First-principles data

Q: What does rev-vdW-DF2 give for MoCl₄ on the (110) surface of molybdenum precovered with 10.7 silicon atoms per nm² (1.12 nm² cell) (remark: this method missed its lab check on clean surfaces; an adsorbed state may be short-lived; it may split as it lands)?
A: The change in adsorption energy from the clean surface (positive if weaker) is 3.42 eV.

Task: estimate the RPBE//rev-vdW-DF2 result for Ni(CH₂CHCH₂) adsorbed on the Al/Ni-terminated (110) surface of NiAl precovered with Al at 12.8 nm⁻² (0.94 nm² cell) (remark: the same calculation in rev-vdW-DF2 missed its lab check on clean surfaces; it binds differently on the clean surface).
Answer: change in adsorption energy from the clean surface (positive if weaker) -1.52 eV

Task: estimate the r²SCAN+rVV10//rev-vdW-DF2 result for atomic H adsorbed on Ni/Si-terminated NiSi(111) precovered with 1.3 (Cp) per nm² (1.54 nm² cell) (remark: the same calculation in rev-vdW-DF2 missed its lab check on clean surfaces; the clean surface's cell may differ in width).
Answer: change in adsorption energy from the clean surface (positive if weaker) -0.01 eV

Q: What does RPBE//rev-vdW-DF2 give for atomic I adsorbed on Ru/Si-terminated CsCl-type RuSi(110) precovered with 2.9 Me-amd per nm² (1.7 nm² cell, Me-amd: N,N'-dimethylacetamidinate) (remark: the same calculation in rev-vdW-DF2 missed its lab check on clean surfaces; the layer rearranges into a higher form than its reference, and a lower one may exist; the clean surface's cell may differ in width)?
A: The change in adsorption energy from the clean surface (positive if weaker) is 0.60 eV.

Q: What does r²SCAN+rVV10//rev-vdW-DF2 give for H2 adsorbed on Ru(0001) precovered with 1.3 dmbd per nm² (1.59 nm² cell, dmbd: 2,3-dimethylbutadiene) (remark: the same calculation in rev-vdW-DF2 missed its lab check on clean surfaces; it may split as it lands; the clean surface's cell may differ in width)?
A: The change in adsorption energy from the clean surface (positive if weaker) is 0.06 eV.

Task: estimate the rev-vdW-DF2 result for Al(CH3)2Cl adsorbed on Al-terminated θ-CuAl2(001) precovered with 2.2 acac per nm² (1.83 nm² cell, acac: acetylacetonate) (remark: this method missed its lab check on clean surfaces; the surface itself rearranges; the layer has a lower arrangement that the search missed; the clean surface's cell may differ in width; it binds differently on the clean surface).
Answer: change in adsorption energy from the clean surface (positive if weaker) -0.18 eV

Task: estimate the rev-vdW-DF2 result for atomic H on acac-precovered Rh(111) (1.3 acac/nm²) (1.57 nm² cell, acac: acetylacetonate) (remark: this method missed its lab check on clean surfaces; the clean surface's cell may differ in width).
Answer: change in adsorption energy from the clean surface (positive if weaker) 0.01 eV

Task: estimate the RPBE//rev-vdW-DF2 result for Si3H8 adsorbed on Si-terminated tetragonal MoSi2(112) precovered with 12.1 O per nm² (1.24 nm² cell) (remark: the same calculation in rev-vdW-DF2 missed its lab check on clean surfaces; the surface itself rearranges; the layer has a lower arrangement that the search missed; may include a further rebuilding of the surface; it binds differently on the clean surface).
Answer: change in adsorption energy from the clean surface (positive if weaker) -0.02 eV